Calculated properties

Calculations on SnGa2ZnAs4 [I-42m, #121] with EV93 yield an orientationally averaged effective hole mass (harmonic average) of 0.109 m0.
Calculations on Mg2Si2P3Sb [C2, #5] with mTASK yield an orientationally averaged effective hole mass (harmonic average) of 0.382 m0.
Calculations on Sn2BaN2 [R-3m, #166] with vdW-DF2 (remark: doubtful: it relaxed to a cell whose proportions differ from the given one's by over 8%) yield an orientationally averaged effective hole mass (harmonic average) of 0.220 m0, a GH of 14.29 GPa, an E_Hill of 37.13 GPa, an elastic stiffness c11 of 78.85 GPa and an elastic stiffness c12 of 46.36 GPa.
Calculations on ZnNaSb [P63/mmc, #194] with r²SCAN yield an orientationally averaged effective hole mass (harmonic average) of 0.147 m0.
With r2SCAN+rVV10, we obtain for SrPdH4 [Immm] an orientationally averaged effective hole mass (harmonic average) of 0.711 m0.
With r²SCAN, we obtain for SrCaAuBi [F-43m] an orientationally averaged effective hole mass (harmonic average) of 0.127 m0, a GH of 20.29 GPa, an E_Hill of 52.46 GPa, an elastic stiffness c11 of 90.62 GPa and an elastic stiffness c12 of 17.89 GPa.
Calculations on ordered In0.8Al0.2Sb [R3m, #160] with r²SCAN yield an orientationally averaged effective hole mass (harmonic average) of 0.058 m0.
With r²SCAN, we obtain for CaRaSe2 [R-3m, #166] (remark: doubtful: two programs disagree under PBEsol) an orientationally averaged effective hole mass (harmonic average) of 0.467 m0.
Calculations on Al4GeSb2Te [I-42m, #121] with MS0 yield an orientationally averaged effective hole mass (harmonic average) of 0.237 m0.
Calculations on La2TeH4 [R-3m, #166] with GGA-PBEsol yield an orientationally averaged effective hole mass (harmonic average) of 0.644 m0, a GH of 41.09 GPa, an E_Hill of 102.7 GPa, an elastic stiffness c11 of 140.0 GPa and an elastic stiffness c12 of 43.06 GPa.
Calculations on MgBeZn2S4 [R3m] with LDA+U yield an orientationally averaged effective hole mass (harmonic average) of 0.571 m0.
With TASK, we obtain for CsAuH2 [R-3m] an orientationally averaged effective hole mass (harmonic average) of 1.448 m0.
Calculations on AcK2SbTe4 [P2/m, #10] with GGA-PBEsol (remark: doubtful) yield an orientationally averaged effective hole mass (harmonic average) of 0.615 m0.
Calculations on ordered Rb1.5K0.5S [P-4m2, #115] with GGA-PBEsol yield an orientationally averaged effective hole mass (harmonic average) of 2.481 m0, a GH of 8.24 GPa, an E_Hill of 21.48 GPa, an elastic stiffness c11 of 28.75 GPa, an elastic stiffness c12 of 14.74 GPa and an elastic stiffness c13 of 11.11 GPa.
With r²SCAN, we obtain for K4OBrI [I4mm] (remark: doubtful) an orientationally averaged effective hole mass (harmonic average) of 1.694 m0.
Calculations on PtTl2Br5F [I4mm, #107] with r²SCAN (remark: doubtful) yield an orientationally averaged effective hole mass (harmonic average) of 1.180 m0.
With LDA, we obtain for Ca3AlGa2Si2TaO14 [C2, #5] (remark: doubtful) an orientationally averaged effective hole mass (harmonic average) of 3.416 m0.
Calculations on half-Heusler SnIrTa with mBJ yield an orientationally averaged effective hole mass (harmonic average) of 0.709 m0.
With r²SCAN, we obtain for AlAsO4 [Cmcm] (remark: doubtful) an orientationally averaged effective hole mass (harmonic average) of 2.817 m0.
Calculations on Rb2P2SO5 [Imm2, #44] with mTASK yield an orientationally averaged effective hole mass (harmonic average) of 2.392 m0.
With TASK, we obtain for SnCdRb2Cl6 [R-3, #148] an orientationally averaged effective hole mass (harmonic average) of 0.809 m0.
With rVV10, we obtain for BiLu2SbO6 [R3, #146] an orientationally averaged effective hole mass (harmonic average) of 5.151 m0 and an excess enthalpy over a mechanical mixture of R3c LuBiO3 and R3c LuSbO3 of 16.68 meV atom⁻¹.
Calculations on Sc2SnSe3S [Cm] with r²SCAN yield an orientationally averaged effective hole mass (harmonic average) of 0.581 m0, a frequency of the highest optical mode at Γ in the computed cell of 306.2 1/cm and an excess enthalpy over a mechanical mixture of C2/m Sc2SnSe4 and C2/m Sc2SnS4 of -3.118 meV atom⁻¹.
With TM, we obtain for GeGaAsSe [P3m1, #156] an orientationally averaged effective hole mass (harmonic average) of 0.252 m0.
With r²SCAN, we obtain for Zn2HgMg2O5 [R3m, #160] an orientationally averaged effective hole mass (harmonic average) of 0.568 m0.
With optB88-vdW, we obtain for BiSeO [I4/mmm, #139] an orientationally averaged effective hole mass (harmonic average) of 0.641 m0.
Calculations on CaInScSe3 [Cmcm, #63] with GGA-PBEsol yield an orientationally averaged effective hole mass (harmonic average) of 0.673 m0.
Calculations on KFrBrCl [P2/m, #10] with HSE12 (remark: doubtful) yield an orientationally averaged effective hole mass (harmonic average) of 1.619 m0.
With r2SCAN+SOC, we obtain for InScNa2Cl6 [R3, #146] an orientationally averaged effective hole mass (harmonic average) of 2.945 m0.
Calculations on Ag2Ba2S2Se [C2/m, #12] with GGA-PBEsol yield an orientationally averaged effective hole mass (harmonic average) of 0.717 m0, a GH of 19.88 GPa, an E_Hill of 51.95 GPa, a Poisson's ratio (Voigt–Reuss–Hill average) of 0.306 and a longitudinal wave velocity of the polycrystalline aggregate of 3.594 km s⁻¹.
With GGA-PBEsol, we obtain for AlB2N2P [I-4m2, #119] an orientationally averaged effective hole mass (harmonic average) of 0.369 m0, a GH of 166.3 GPa, an E_Hill of 397.5 GPa, an elastic stiffness c11 of 472.3 GPa and an elastic stiffness c12 of 33.67 GPa.
Calculations on CaLa2SnO6 [R3] with LDA yield an orientationally averaged effective hole mass (harmonic average) of 1.459 m0.